First-principles data

* the gas-phase reaction Ti(NMe2)3(NC4H8) → Ti(NMe2)3 + NC4H8, NC4H8: pyrrolidino: ωB97M(2)//PBE0-D3(BJ) (remark: not checked against measurements) bond dissociation enthalpy at 298 K 339.0 kJ mol⁻¹
* the gas-phase reaction MoO2Cl2(CO) → MoO2Cl2 + CO: ωB97M-V//PBE0-D3(BJ) (remark: this method missed its lab check; a ligand is only loosely held) bond dissociation enthalpy at 298 K 5.9 kJ mol⁻¹, G(products) − G(reactants) at 298 K and 1 bar -28 kJ mol⁻¹, G(products) − G(reactants) at 500 K and 1 bar -53 kJ mol⁻¹, G(products) − G(reactants) at 700 K and 1 bar -79 kJ mol⁻¹